Simulation summary

When Pt$_{8}$PdAl$_{2}$ (C2/m, #12) is calculated with vdW-DF3-opt2, the mean density of states in a window of roughly ±0.4 eV centred on E$_{F}$ is 0.716 states/eV per atom.
When a neutral N vacancy in Zr3IrN (Cmcm) (30-atom cell) is calculated with PBEsol, the mean density of states in a window of roughly ±0.4 eV centred on E$_{F}$ is 0.684 states/eV per atom.